Simulation summary

When Cu2 Mg1 O4 Zr1 (Pbcm, No. 57) is calculated with HSE06, the computed E_gap is 3.5 eV.
When a (2 2 1) slab of L12 Pt3In (Pm-3m, No. 221) is calculated with r2SCAN, the surface formation energy is 1.6 J m⁻².
We ran r2SCAN on a (1 0 3) slab of Pr1 Ru2 Si2 (P4/nmm, No. 129) and found that its surface formation energy is 1.5 J m⁻².
We ran r2SCAN+U on Ca3MoO6 (R-3) and found that its computed E_gap is 3.0 eV.
We ran rev-vdW-DF2 on Tl2BaO2 (R-3m) and found that its enthalpy of formation is -1.5 eV/atom.
We ran r2SCAN+U+rVV10 on CuTaO3 (R-3c) and found that its bulk modulus K is 231 GPa.
When a (0 1 0) slab of Bi3 Na1 O8 (Cmmm, No. 65) is calculated with r2SCAN+rVV10, the E_vac − E_VBM is 7.7 eV.
We ran r2SCAN on a (0 0 1) slab of Cu1 Nb2 O6 (C2/c, No. 15) and found that its surface formation energy is 0.7 J m⁻².
When In4 Sn1 Te4 (Pa-3, No. 205) is calculated with r2SCAN+rVV10, the enthalpy of formation is -0.4 eV/atom.
When Gd2 O3 (P2_1/m, No. 11) is calculated with BEEF-vdW, the enthalpy of formation is -3.4 eV/atom. In experiments on Gd2 O3 (Ia-3), the formation enthalpy is -1820 kJ/mol.
When Cu1 Li4 Na1 Sb2 (R3m, No. 160) is calculated with HSE06, the computed E_gap is 1.1 eV.
When a neutral vacancy on the copper sublattice in Cu1 P5 Si1 Zn1 (I-4, No. 82) is calculated with r2SCAN, the net magnetic moment of the vacancy supercell relative to the pristine supercell is 0.00 μB.